DFT results

HISS+SOC run on Zr3C2 in R-3m finished: density of states within about 0.2 eV of the Fermi level = 0.390 states/eV per atom